Simulation summary

| crystal | space group | case | theory | result | measured |
|---|---|---|---|---|---|
| Cu6Au3Si | No. 12 | - | r²SCAN | shear modulus 34 GPa; Young's modulus 94 GPa | - |
| Ir8Pd3Hg3ZnGa3Al6 | Pmm2 | - | r²SCAN | mass density 13.47 g/cm³; energy above the convex hull of competing phases 33 meV per atom; atomization energy per atom 4.96 eV atom⁻¹; density of states at the Fermi level 0.27 per eV per atom | - |
| BiMg2ScO6 | No. 146 | - | HSE06 | enthalpy of formation -2.29 eV atom⁻¹ | - |
| ScTi2Ir3(100) | No. 12 | - | PBEsol | surface energy γ 2.08 J/m^2 | - |
| CaZn2Sc11S10 | P4/nmm | - | r²SCAN | enthalpy of formation -1.80 eV atom⁻¹ | - |
| Sc4RhSn4 | No. 12 | - | r²SCAN | K_0 85 GPa | - |
| RhPd3ZnIn3 | No. 227 | - | r2SCAN+rVV10 | volume 16.2 Å^3/atom | - |
| NaDyTi2O6 | No. 31 | - | r²SCAN | volume 10.9 Å^3/atom | - |
| zinc silicate-V | - | - | r²SCAN | calculated band gap 2.98 eV | Zn2SiO4 (willemite, R-3): band gap 5.4 eV |
| K3Cr2V2F13 | I4/mmm | (001) surface | r²SCAN | surface energy γ 0.21 J/m^2 | - |
| Cu2CdSnSe2S2 | No. 5 | - | HSE06 | calculated smallest direct band-gap energy E_g,dir 0.95 eV; calculated band gap with SOC 0.92 eV; mass density 5.21 g/cm³; energy above the convex hull of competing phases 3 meV per atom | - |
| NaAg2Mg2Ga3S8(110) | No. 7 | - | r²SCAN | surface energy γ 0.46 J/m^2 | - |